Simulation summary

Within DFT (PBE), a (110) slab of FeNi2 [I4/mmm, tetragonal] (7.1 Å thick film) (remark: doubtful) is found to have a near-EF spin polarization of -71.22 %. Within PET-OMat-S+D3(BJ) (machine-learned potential), a two-dimensional crystal of δ-gallium selenide [P63mc, hexagonal] (3 layers thick) is found to have a cleavage energy Ecl of 0.30 J/m².